crystal; space group; theory; remark; highest Γ-point phonon frequency [1/cm]
Al2NP; R3m; DFT (LDA); without LO-TO splitting; 658
Hf2Mo2C3; I4/mmm, No. 139; DFT (PBEsol); without LO-TO splitting; 761